Calculated properties

Compound; Symmetry; System; Theory; Remark; Result
GaAgSiO5; Pmma, No. 51; -; r2SCAN meta-GGA; -; volume 12.9 Å³/atom
TaAgS3; Pnma, No. 62; -; G0W0 with spin-orbit coupling; -; computed band gap 1.20 eV
BaMo2O7; P-1; -; r2SCAN meta-GGA; -; "density 4.77 g/cm³; energy above competing phases 14 meV/atom; cohesive energy 5.79 eV/atom"
Tl2Ca2O5; Cmc21; -; DD-r²SCANH with spin-orbit coupling; -; excess of the least direct gap over the band gap by DD-r2SCANH 0.24 eV
Ag2CuHf; P4mm, No. 99; -; r2SCAN meta-GGA; the magnetic order is undecided; magnetic moment 0.01 μB/atom
In2CrTe6; P-1; -; r²SCAN+rVV10; -; computed band gap 0.19 eV
barium titanium sulfide; Cmc2_1, No. 36; (130) face; r2SCAN meta-GGA; -; surface energy 0.42 J/m2
Sr2LuMn2FeO9; Pnma; -; r²SCAN+U; -; "density 6.52 g/cm³; energy above competing phases 34 meV/atom; states at Fermi level 0.08 per eV per atom"
AlMn3LaN4; P-1, No. 2; -; r2SCAN meta-GGA; -; volume 12.2 Å³/atom
GaSiAsO5; Cmcm; -; r²SCAN+rVV10; -; formation energy -1.99 eV/atom
Tc2SrK2O5F2; P4/nmm, No. 129; (001) face; r2SCAN meta-GGA; -; surface energy 0.16 J/m2
Os3UB; Pm-3m, No. 221; (111) face; GGA-PBEsol; -; surface energy 2.34 J/m2
ZrRe6B3; P63mc; -; r2SCAN meta-GGA; -; "shear modulus 145 GPa; Young's modulus 379 GPa"
Co6SiP2; I4/mmm, No. 139; -; r²SCAN+rVV10; -; magnetic moment 0.00 μB/atom
Mn4CoGa; P42/mmc; (102) surface; r2SCAN meta-GGA; -; surface energy 1.89 J/m2
NiSi2O5; P1, No. 1; -; r²SCAN+U; -; "density 2.85 g/cm³; energy above competing phases 111 meV/atom"
GeIrO3; Pmma; -; r2SCAN meta-GGA; the magnetic order is undecided; "largest atomic moment 0.14 μB; magnetisation 0.00 T; size of the spin polarisation at Fermi level 0.00 %; lead of parallel spins over the best other order -2 meV per magnetic atom"
SnCu4Ca; F-43m, No. 216; -; r2SCAN meta-GGA; -; magnetic moment 0.00 μB/atom
Nb2Fe; I4/mmm; (110) surface; GGA-PBEsol; -; work function 4.32 eV
V3ZnLi6O3H6F23; R3, No. 146; -; HSE06 hybrid DFT; -; computed band gap 5.53 eV
Ti3Fe3CsF22; P1, No. 1; -; r²SCAN+U; -; volume 20.4 Å³/atom
MnNbAs; Pnma, No. 62; -; r2SCAN meta-GGA; -; bulk modulus 156 GPa
ThTi6N2; P21212; no spin; r2SCAN meta-GGA; -; "density 6.46 g/cm³; cohesive energy 5.79 eV/atom; states at Fermi level 0.542 per eV per atom"
Li8AsCl5; P-6m2, No. 187; -; r²SCAN+rVV10; -; volume 18.8 Å³/atom
SiTeS4; P-1; -; r²SCAN+rVV10; -; volume 27.3 Å³/atom
WAlBaNaO6; P4_2/mmc, No. 131; -; r2SCAN meta-GGA; -; "density 6.67 g/cm³; energy above competing phases 90 meV/atom; cohesive energy 5.93 eV/atom"
SnHfSrS5; Cmc2_1, No. 36; -; r2SCAN meta-GGA; -; "density 4.82 g/cm³; energy above competing phases 59 meV/atom; cohesive energy 4.71 eV/atom"
SrI2; Pnma; -; r2SCAN meta-GGA; -; bulk modulus 16 GPa
Rh5NiMg2Si2; P4/mbm, No. 127; -; GGA-PBEsol; -; magnetic moment 0.12 μB/atom
TaSiN3; C2/c, No. 15; -; r2SCAN meta-GGA; -; formation energy -1.14 eV/atom
Ga4RhLaGe2; P4/mmm, No. 123; -; r2SCAN meta-GGA; -; volume 19.0 Å³/atom
HgLa5As2O; I4/mcm, No. 140; -; r2SCAN meta-GGA; -; magnetic moment 0.00 μB/atom